* pyrite-type SnO2 [Pa-3]: HSE06 hybrid DFT theoretical widest gap near the Fermi level 2.568 eV, theoretical gap between filled and empty levels 2.568 eV; vs lab value: SnO2 (tetragonal, P42/mnm): band gap 3.6 eV
* tetragonal KCO [I4/mmm, tetragonal]: HSE06 hybrid DFT theoretical band gap 3.49 eV
* Co4Fe3, (001)-oriented film, ~10 Å thick ({100} of the parent cubic lattice), outermost Co replaced by Ni: DFT (PBEsol) magnetic moment 1.87 μB per atom
* hexagonal RhMg2Si [P63/mmc, hexagonal], neutral Mg vacancy, 32-atom host supercell: HSEsol (remark: doubtful) density of states within about 0.4 eV of the Fermi level 0.277 states/eV per atom
* tetragonal Ir2LaB2C [I4/mmm, tetragonal]: rev-vdW-DF2 density of states within about 0.2 eV of the Fermi level 0.409 states/eV per atom
* orthorhombic WHfMn2O8 [Cmmm, orthorhombic], S atom occupying an O lattice site (next to 2 Mn and 1 W), 1 out of 16: B3LYP (remark: not the ground state; doubtful) theoretical widest gap near the Fermi level 2.379 eV, theoretical gap between filled and empty levels 2.379 eV
* tetragonal GaIn4As5 [I4/m, tetragonal]: DFT (PBEsol) formation energy -0.05 eV per atom
* HfZrCS [P-6m2], N substituting for C, 1 in 8: DFT (PBEsol) density of states within about 0.4 eV of the Fermi level 0.239 states/eV per atom
* CrCo2 [Cmcm]: PET-OMat-S (machine-learned potential) formation energy 0.02 eV per atom
* Ba2ZnAsSb [P21/m], (010) surface, 11.5 Å film: HSE06 hybrid DFT ionization energy 3.88 eV
* Ta2WB2 [P4/mbm]: HSE06 hybrid DFT theoretical band gap 0.00 eV
* monoclinic NbMoWC3 [Pm, monoclinic]: MS-B86bl density of states within about 0.4 eV of the Fermi level 0.454 states/eV per atom
* orthorhombic Ga3AlSb2As2 [Amm2, orthorhombic]: mBJ electron effective mass 0.10 electron masses
* monoclinic Ba6O5F [C2/m, monoclinic]: r²SCAN+D3(BJ) density of states within about 0.4 eV of the Fermi level 0.181 states/eV per atom
* orthorhombic Al2NiSr [Cmcm, orthorhombic], (1 1 0)-oriented surface, film 7.7 angstroms in thickness: r²SCAN+rVV10 work function 2.93 eV
* tetragonal Ru2LaGe2 [I4/mmm, tetragonal], (1 0 0)-oriented surface, film 6.4 angstroms in thickness: TM density of states within about 0.2 eV of the Fermi level 0.772 states/eV per atom